DFT results

Mg2Ni3Ga (R-3m, rhombohedral), neutral gallium-on-nickel antisite, supercell of 24 atoms
functional: GGA-PBEsol
mean outward shift of the defect site's first shell of neighbours: 0.038 Å
largest shift of a host atom: 0.093 Å

WGeSi (P4/mmm, tetragonal), silicon-site zinc, 25% Zn-doped
functional: GGA-PBEsol
density of states within about 0.4 eV of the Fermi level: 0.322 states/eV per atom